Simulation summary

Q: What does r2SCAN meta-GGA give for the Sn_In defect (site 1 of 5) in ordered In₀.₆₂₅Ga₀.₃₇₅P (space group P1) (1 in 10) (remark: doubtful)?
A: The ΔE_sub is 1.6 eV.

Q: What does GGA-PBEsol give for the Pb_In defect (site 2 of 3) in Mg-Zr-In compound MgZr₂In₅ (space group Pbam) (1 in 20)?
A: The ΔE_sub is 0.7 eV.

Q: What does SevenNet-0 (machine-learned potential) give for the Fe_Co defect (site 3 of 4) in Ta-Mo-Co compound Ta₂MoCo₉ (space group P4/mmm) (1 in 36)?
A: The ΔE_sub is 0.0 eV.

Q: What does HSE06 hybrid DFT give for the P_As defect in ScAsTe (space group P4/nmm) (1 in 8)?
A: The ΔE_sub is 0.2 eV.

Task: estimate the HSE06 hybrid DFT result for the O_N defect (4-fold site) in Li₄Ca₃Si₂N₆ (space group C2/m) (1 in 12) (remark: doubtful: it includes the strain energy of another functional's geometry).
Answer: ΔE_sub -0.5 eV

Q: What does GGA-PBEsol give for P substituting for As (5-fold site) in La2Pd4GeAs3 (space group C222) (1 in 9)?
A: The ΔE_sub is -0.3 eV.

Q: What does GGA-PBEsol give for the Cs_K defect (next to 4 F and 2 H) in K₂HF (space group P4/mmm) (1 in 16)?
A: The ΔE_sub is 0.2 eV.

Task: estimate the GGA-PBEsol result for the Cl_S defect (site 2 of 5) in a sheet of zirconium tin sulfide ZrSn₄S₁₀ (1 in 20) (remark: doubtful: the cell isn't fully relaxed).
Answer: ΔE_sub -0.8 eV

Q: What does GGA-PBEsol give for the Pb_Na defect (next to 3 F and 3 O) in Na₂BSO₄F₃ (space group P1̄) (1 in 8)?
A: The ΔE_sub is 4.5 eV.

Q: What does r2SCAN meta-GGA give for the Cl_Se defect in Cu₂CdSnS₂Se₂ (space group Fmm2) (1 in 8)?
A: The ΔE_sub is 0.1 eV.

Task: estimate the DFT-LDA result for the Ag_Hg defect in ordered Hg₀.₂₅Zn₀.₇₅S (space group P4̄3m) (1 in 4) (remark: doubtful: it includes the strain energy of another functional's geometry).
Answer: ΔE_sub 0.9 eV

Q: What does DFT-LDA give for the Br_Se defect (6-fold site) in scandium selenide Sc₂Se₃ (space group R3̄m) (1 in 21) (remark: doubtful: it includes the strain energy of another functional's geometry)?
A: The ΔE_sub is 0.5 eV.

Task: estimate the SG4 result for Se substituting for Te (next to 3 Hg and 1 Mg) in MgHg2STe2 (space group Cm) (1 in 12) (remark: doubtful: it includes the strain energy of another functional's geometry).
Answer: ΔE_sub -0.3 eV

Task: estimate the r2SCAN meta-GGA result for Ti substituting for Ta in ScTa2Al4 (space group I4/mmm) (1 in 8).
Answer: ΔE_sub -0.2 eV

Q: What does r2SCAN+SOC give for the In_Sn defect in Nb₄SnC₂P (space group P6̄m2) (1 in 4)?
A: The ΔE_sub is -0.2 eV.

Task: estimate the PET-OMAD-S (machine-learned potential) result for the In_Cd defect (site 2 of 7) in ordered Mg₀.₁₂₅Cd₀.₈₇₅S₀.₅Se₀.₅ (space group P1) (1 in 14).
Answer: ΔE_sub 0.4 eV

Task: estimate the r2SCAN meta-GGA result for the In_Ge defect in lanthanum gold germanide LaAuGe (space group P6̄m2) (1 in 12).
Answer: ΔE_sub 0.6 eV

Task: estimate the GGA-PBEsol result for the Ti_Al defect in Cr3Si-type Mo₃Al (1 in 8).
Answer: ΔE_sub 0.8 eV

Q: What does HSE06 hybrid DFT give for the Na_W defect in hexagonal WSi₂ (1 in 9) (remark: doubtful: it includes the strain energy of another functional's geometry)?
A: The ΔE_sub is 3.7 eV.

Task: estimate the r2SCAN meta-GGA result for the C_N defect (next to 6 Nb) in titanium niobium nitride TiNb₂N₃ (space group P6̄m2) (1 in 12).
Answer: ΔE_sub 2.1 eV

Task: estimate the PET-MAD-S 1.6 (machine-learned potential) result for the Hf_Sc defect in Sc-Cu-Ga compound ScCuGa₂ (space group P4/mmm) (1 in 8).
Answer: ΔE_sub 0.0 eV

Task: estimate the GGA-PBEsol result for the Zr_Hf defect in Hf₆CN (space group P3̄1c) (1 in 24).
Answer: ΔE_sub 0.0 eV

Task: estimate the GGA-PBEsol result for the Au_Pt defect (next to 2 Ga, 8 Pt and 2 Ti) in Ti-Pt-Ga compound TiPt₆Ga (space group P4/mmm) (1 in 24).
Answer: ΔE_sub 0.7 eV

Q: What does r2SCAN+SOC give for the Hf_Zr defect (next to 12 Zn and 4 Zr) in Sc-Zr-Zn compound ScZr₃Zn₈ (space group P3m1) (1 in 9)?
A: The ΔE_sub is 0.2 eV.

Task: estimate the PET-OMat-S (machine-learned potential) result for the Cr_Mo defect in molybdenum silicide Mo₂Si (space group I4/mcm) (1 in 16).
Answer: ΔE_sub 0.4 eV

Q: What does DFT-LDA give for the S_N defect (next to 3 Ti and 3 V) in zirconium titanium vanadium nitride ZrTiVN₃ (space group P3m1) (1 in 12) (remark: doubtful: it includes the strain energy of another functional's geometry)?
A: The ΔE_sub is 2.0 eV.

Q: What does r2SCAN+rVV10 give for the In_Ge defect in calcium nickel germanide CaNiGe (space group P4/nmm) (1 in 8)?
A: The ΔE_sub is 0.7 eV.

Q: What does BEEF-vdW give for the Ni_Rh defect in Fe-Rh-Pt compound Fe₅RhPt₂ (space group I4/mmm) (1 in 4) (remark: doubtful: it includes the strain energy of another functional's geometry)?
A: The ΔE_sub is -0.2 eV.

Q: What does GGA-PBEsol give for Ti substituting for V in Ba3V2O8 (space group R-3m) (1 in 4)?
A: The ΔE_sub is 1.8 eV.

Q: What does WC give for Au substituting for Mg in MgGeP2 (space group I-42d) (1 in 10) (remark: doubtful: it includes the strain energy of another functional's geometry)?
A: The ΔE_sub is 1.6 eV.

Q: What does HSE06 hybrid DFT give for the Se_S defect in AgHS (space group C2/m) (1 in 16) (remark: doubtful: it includes the strain energy of another functional's geometry)?
A: The ΔE_sub is 0.2 eV.

Task: estimate the r2SCAN+rVV10 result for the S_P defect in CdGeP₂ chalcopyrite (1 in 16).
Answer: ΔE_sub 0.2 eV